First-principles data

Task: estimate the PET-MAD-S 1.6+D3(BJ) (machine-learned potential) result for a substitutional Au impurity at the Si site (AuSi) in CdI2-type silicon disulfide (1 of 9 replaced).
Answer: substitution energy 2.81 eV

Q: What does GGA-PBEsol give for cesium hexafluorostannate (space group Fm3̄m)?
A: The elastic constant C44 is 5.51 GPa and the Poisson's ratio (Hill average) is 0.324.

Task: estimate the AM05 result for Mo₆PtGa (space group Pm3̄).
Answer: density of states within about 0.4 eV of the Fermi level 0.697 states/eV per atom

Q: What does r²SCAN give for a substitutional Al impurity at the Be site (AlBe) in NaBeP (space group P6̄m2) (12.5% Al substitution)?
A: The lattice constant a is 3.706 Å, the lattice constant c is 4.475 Å, the mean distance from the doped site to its 3 nearest neighbours is 2.261 Å and the change in volume per atom is 2.738 %.